DFT results

Sn4CuAuPd2 [P-3m1, no. 164], (10-10) facet, 10.7 Å slab by r2SCAN => surface energy σ 0.89 J/m2
AgCaF4 [I4_1/a, no. 88], (110) facet, 8.1 Å slab by r2SCAN (remark: doubtful: the cells may differ in a second way, such as a distortion that only some of them made, so their differences needn't come from the stated change) => surface energy σ 0.45 J/m2